Simulation summary

| Compound | Case | Method | Cl-Zr separation at the saddle point (bond formed in the reaction) [Å] | Si-F separation at the saddle point (bond formed in the reaction) [Å] | Si-Cl separation at the saddle point (bond broken in the reaction) [Å] | F-Zr separation at the saddle point (bond broken in the reaction) [Å] | ω_imag at the TS, lower bound on its absolute value [cm-1] |
|---|---|---|---|---|---|---|---|
| β-ZrF₄(100) slab | ligand transfer F* + SiCl3(CH3) → Cl* + SiFCl2(CH3), which hands Cl to a top Zr atom (originally bonded to 6 F), simulation cell with a 1.54 nm² cross-section parallel to the surface | r2SCAN+rVV10 | 2.55 | 1.96 | 2.37 | 2.09 | 96 |